[phonons alone in r²SCAN, at 300 K] SmBi (Fm-3m): r2SCAN electron mean free path at 300 K = 30.3 nm
[phonons alone in r²SCAN, at 300 K] Tb2ScNi6Al9 (P6/mmm): r2SCAN electron mean free path at 300 K = 8.8 nm
[phonons alone in r²SCAN, at 300 K] Na2TaH6 (P-62m): r2SCAN electron mean free path at 300 K = 3.6 nm
[phonons alone in r²SCAN, at 300 K] K2Na5F (P-3m1): r2SCAN electron mean free path at 300 K = 27.4 nm
[phonons alone in r²SCAN, at 300 K] ScNiZnSn (F-43m): r2SCAN electron mean free path at 300 K = 3.9 nm
[phonons alone in r²SCAN, at 300 K] Ca4ZnGa3 (Pmm2): r2SCAN electron mean free path at 300 K = 4.3 nm
[phonons alone in r²SCAN, at 300 K] Mg2Zr7N9 (P-3m1): r2SCAN electron mean free path at 300 K = 3.6 nm
[phonons alone in r²SCAN, at 300 K] LuHf3Be4Ge4 (Fmm2): r2SCAN electron mean free path at 300 K = 13.1 nm
[phonons alone in r²SCAN, at 300 K] Ti5HgB8 (R-3m): r2SCAN electron mean free path at 300 K = 12.8 nm
[phonons alone in r²SCAN, at 300 K] DyMg2Ir3 (P-3m1): r2SCAN electron mean free path at 300 K = 21.6 nm
[phonons alone in r²SCAN, at 300 K] Lu3PtAu2Sn3 (Imm2): r2SCAN electron mean free path at 300 K = 13.6 nm
[phonons alone in r²SCAN, at 300 K] TaTcSi (P-62m): r2SCAN electron mean free path at 300 K = 1.9 nm
[phonons alone in r²SCAN, at 300 K] TiTaC2 (I41/amd): r2SCAN electron mean free path at 300 K = 6.2 nm
[phonons alone in r²SCAN, at 300 K] ScTi2B4C (P63/mmc): r2SCAN electron mean free path at 300 K = 16.2 nm
[phonons alone in r²SCAN, at 300 K] Ti6AlC4 (Cmcm): r2SCAN electron mean free path at 300 K = 6.5 nm
[phonons alone in r²SCAN, at 300 K] Ni3In2Ga (P-6m2): r2SCAN electron mean free path at 300 K = 14.7 nm
[phonons alone in r²SCAN, at 300 K] Y4Be4Al3Si (P-6m2): r2SCAN electron mean free path at 300 K = 3.9 nm
[phonons alone in r²SCAN, at 300 K] AlTi4N5 (I4/mmm): r2SCAN electron mean free path at 300 K = 2.9 nm
[phonons alone in r²SCAN, at 300 K] LiCuAl4 (P4/mmm): r2SCAN electron mean free path at 300 K = 15.0 nm
[phonons alone in r²SCAN, at 300 K] Ti8C6N (Fm-3m): r2SCAN electron mean free path at 300 K = 7.8 nm
[phonons alone in r²SCAN, at 300 K] Ta3MoTc3 (Cmmm): r2SCAN electron mean free path at 300 K = 34.8 nm
[phonons alone in r²SCAN, at 300 K] Zr3Sn (Pm-3m): r2SCAN electron mean free path at 300 K = 2.6 nm
[phonons alone in r²SCAN, at 300 K] Zr2NbBeB5 (Amm2): r2SCAN electron mean free path at 300 K = 33.0 nm
[phonons alone in r²SCAN, at 300 K] HfAl2Ge (I4/mmm): r2SCAN electron mean free path at 300 K = 7.1 nm
[phonons alone in r²SCAN, at 300 K] ScTiN2 (R-3m): r2SCAN electron mean free path at 300 K = 6.8 nm
[phonons alone in r²SCAN, at 300 K] V6ON5 (P-62m): r2SCAN electron mean free path at 300 K = 22.6 nm
[phonons alone in r²SCAN, at 300 K] Cu3Sn2Sb (P63/mmc): r2SCAN electron mean free path at 300 K = 9.6 nm
[phonons alone in r²SCAN, at 300 K] dysprosium monoantimonide (DySb) (Fm-3m): r2SCAN electron mean free path at 300 K = 32.6 nm
[phonons alone in r²SCAN, at 300 K] SrCaPt2Cd (Pnma): r2SCAN electron mean free path at 300 K = 6.9 nm
[phonons alone in r²SCAN, at 300 K] zirconium silicon sulfide (ZrSiS) (P4/nmm): r2SCAN electron mean free path at 300 K = 24.3 nm
[phonons alone in r²SCAN, at 300 K] LiCaYPd2 (Pnma): r2SCAN electron mean free path at 300 K = 7.7 nm
[phonons alone in r²SCAN, at 300 K] La3ThSi8 (P6/mmm): r2SCAN electron mean free path at 300 K = 3.6 nm